Simulation summary

Compound  Symmetry  Method  Result
La2Sc2O5  Imma  r2SCAN  plasma frequency 0.44 eV; vF,rms 1.95 ×10⁵ m/s; ρ0λ product 552 ×10⁻¹⁶ Ω m²; smallest intraband plasma frequency 0.08 eV; maximum plasma energy ħω_p 0.54 eV; best-axis ρλ 350 ×10⁻¹⁶ Ω m²
TiP2S6  P42/m  r2SCAN  effective mass of conduction electrons within the a–b plane 2.5 mₑ; me* along c 1.4 mₑ
C15H18O5S2  Cc  r²SCAN+rVV10  calculated band gap Eg 3.8 eV
Hg3UTe2Cl6  P21/c  r²SCAN+rVV10  average Bader volume of Hg 26.6 Å^3; average Bader volume of U 18.9 Å^3; average Bader volume of Te 35.4 Å^3; average Bader volume of Cl 31.8 Å^3